First-principles data

With rev-vdW-DF2, we obtain for a 2D form of GeBi2S2Te2 (R3m, rhombohedral) (1L) a computed energy gap of 0.79 eV.
With DFT-LDA, we obtain for In2GaP3 (indium gallium phosphide) (I-4m2, tetragonal) a computed energy gap of 0.65 eV.